Calculated properties

hexagonal Sr₂PtAuP₂ (space group P6̄m2) by r2SCAN meta-GGA -> mean Bader charge (Sr) 1.46 e, mean Bader charge (Pt) -0.89 e, mean Bader charge (Au) -0.62 e, mean Bader charge (P) -0.70 e
rhombohedral Hg₉(AsO₄)₄ (space group R3c) by r2SCAN meta-GGA -> mean Bader charge (Hg) 0.83 e, mean Bader charge (As) 2.77 e, mean Bader charge (O) -1.16 e